ZnBe3Te4 (space group P-43m) (start: r²SCAN) was studied in GW (G0W0 from r2SCAN), where its calculated band gap equals 3.14 eV.